Formula  System  Method  Remark  Al 2p3/2 CLS (reference: Al bonded to 2 C and Cl in AlMe2Cl gas) [eV]
hydroxylated α-Al$_2$O$_3$ (0001) facet with bridge-bonded OH at a surface concentration of 15.3/nm²  Al atom (in CH3AlCl; bonded to C and Cl, and to 3 O of the surface) of the adsorbed product of the step O-H* + AlMe2Cl → O-AlMeCl* + CH4, coverage 0.73 per nm²  HSE06 ΔSCF on r²SCAN+rVV10 geometries  not checked against measurements; the product may have lower forms  -2.70